DFT results

HSE06@PBE gives Lu2GaAlO6 [C2/m] a calculated smallest direct gap of 5.898 eV.
DFT (PBEsol) gives a two-dimensional (2D) nanosheet of Cr4S3OBr4 a magnetic moment of 1.00 μB per atom.
optB86b-vdW predicts that Ti4ZnSnN2 [P-6m2, no. 187] has a density of states within about 0.2 eV of the Fermi level of 0.589 states/eV per atom.
DFT (PBEsol) predicts that RuCoNiAl3 [P3m1] has a density of states within about 0.2 eV of the Fermi level of 0.453 states/eV per atom.
r2SCAN+D3(BJ) predicts that TaNbS4 [P-3m1] has a volume of 19.5 Å³ per atom.
CHGNet 0.3.0 (machine-learned potential) gives IrPt3Si4 [Pm, no. 6] (+4.5% shear strain between [001] and [010]) an energy relative to the unstrained cell of -3.565 meV/atom and a shear stress of 0.381 GPa.
MACE-MPA-0+D3(BJ) (machine-learned potential) predicts that Ga2S2Te [I41md, no. 109] (-3.6% biaxial strain in the (001) plane) has an energy relative to the unstrained cell of 15.47 meV/atom and a mean in-plane stress, positive in tension of -2.830 GPa.
DFT (r2SCAN) predicts that As3N5 [Imm2] (+2.4% biaxial strain in the (100) plane) has a hole mass (harmonic mean over directions) of 1.429 m_e, an energy relative to the unstrained cell of 5.847 meV/atom and a mean in-plane stress, positive in tension of 3.641 GPa.